Task: estimate the r2SCAN result for Gd3Pd3CdSn2 (Amm2, No. 38) (remark: doubtful: it includes the strain energy of another functional's geometry).
Answer: enthalpy of formation -0.84 eV per atom